CCSD(T)//ωB97X-D3(BJ) run on electron-induced heterolytic cleavage Mo(O)HCl → Mo(O)H⁺ + Cl⁻ in the gas phase (remark: not checked against measurements; some of this molecule's thresholds have a large triples correction) finished: thermochemical threshold energy at 0 K = 8.99 eV
B2GP-PLYP-D3(BJ)//ωB97X-D3(BJ) run on gas-phase EI fragmentation pathway TaHCl2 + e⁻ → TaCl2 + H⁺ + 2e⁻ (remark: not checked against measurements; a ground state's spin is unsure) finished: thermochemical threshold energy at 0 K = 16.59 eV
B2GP-PLYP-D3(BJ)//ωB97X-D3(BJ) run on the gas-phase dissociative electron attachment e⁻ + BrCl → Br + Cl⁻ (remark: not checked against measurements) finished: thermochemical threshold energy at 0 K = -1.46 eV
CCSD(T)//ωB97X-D3(BJ) run on gas-phase dissociative electron attachment e⁻ + Ir(PMe3) → Ir⁻ + PMe3 (remark: not checked against measurements) finished: thermochemical threshold energy at 0 K = 1.18 eV
B2GP-PLYP-D3(BJ)//ωB97X-D3(BJ) run on the gas-phase dissociative electron attachment e⁻ + Si(NMe2)(OEt) → Si(NMe2) + OEt⁻ (remark: not checked against measurements) finished: thermochemical threshold energy at 0 K = 2.95 eV
CCSD(T)//ωB97X-D3(BJ) run on electron-attachment-induced cleavage of vapor-phase SiHFBrI into neutral SiHFI and the atomic bromine anion (remark: not checked against measurements) finished: thermochemical threshold energy at 0 K = 0.71 eV
r²SCAN-D4//ωB97X-D3(BJ) run on gas-phase EI fragmentation pathway V(O)H2 + e⁻ → VH2 + O⁺ + 2e⁻ (remark: not checked against measurements) finished: thermochemical threshold energy at 0 K = 20.32 eV
r²SCAN-D4//ωB97X-D3(BJ) run on gas-phase dissociative electron attachment e⁻ + ZnMe(CH2Ph) → Zn(CH2Ph)⁻ + CH3 (remark: not checked against measurements) finished: thermochemical threshold energy at 0 K = 1.52 eV
r²SCAN-D4//ωB97X-D3(BJ) run on the gas-phase ion-pair formation e⁻ + RuCl3 → RuCl2⁺ + Cl⁻ + e⁻ (remark: not checked against measurements) finished: thermochemical threshold energy at 0 K = 8.65 eV
B2GP-PLYP-D3(BJ)//ωB97X-D3(BJ) run on the gas-phase dissociative electron attachment e⁻ + HfEt(NMe2) → HfEt + NMe2⁻ (remark: not checked against measurements; the spin-orbit correction may lower a closed shell slightly too much) finished: thermochemical threshold energy at 0 K = 3.66 eV
CCSD(T)//ωB97X-D3(BJ) run on gas-phase ion-pair formation e⁻ + ZnEt(SH) → Zn(SH)⁻ + C2H5⁺ + e⁻ (remark: not checked against measurements) finished: thermochemical threshold energy at 0 K = 9.32 eV
ωB97M-V//ωB97X-D3(BJ) run on the gas-phase dissociative ionization e⁻ + SeH(SH) → SeH + SH⁺ + 2 e⁻ (remark: not checked against measurements) finished: thermochemical threshold energy at 0 K = 12.71 eV